Computed values

## NiPt7Si8 (Pm)
PET-OMat-S (machine-learned potential) results
E_f: -0.64 eV per atom